DFT results

## thermal ALD of NbSi2 on Si-terminated NbSi2(10-12) using Nb(CH3)3Cl2, SiHCl3 and H2 in sequence, doses: 10 Pa for 2 s then 100 Pa for 10 s then 100 Pa for 10 s, with 5 s purges
a mean-field microkinetic model on rev-vdW-DF2 (worse than guessing on published processes) results
remark: this model missed its lab check; the model has no sink for the precursor's carbon, so any that stays limits growth; some by-products' volatility is assumed; saturation is unsure, as dense layers rebuild the surface; etching, with solid C favoured; that may be false, as this functional puts deposition too far uphill
net Nb loading per cycle at T = 300 °C: -1.9 atoms/nm²
net Si loading per cycle at T = 300 °C: -3.9 atoms/nm²